Simulation summary

porous organosilicate glass (SiCOH) with two methyl groups to three Si (modelled as Si27C18O45H54), reaction Si-O + HF → Si-F + H-O of one molecule with one Si-O bond, at one 1.64 Å bond picked for a low transition state, with the attacked Si bonded to 3 O and 1 C, and the leaving O to 2 Si at an angle of 128° to the bond by r2SCAN on r2SCAN+rVV10 geometries (remark: barely checked against measurements; the glass is a bond-switching model; probably about 0.2 eV too low, to judge by coupled cluster on molecules) -> ETS (vs. free gas + empty glass) 0.75 eV, transition-state energy above the molecule's lowest state beside the bond 1.03 eV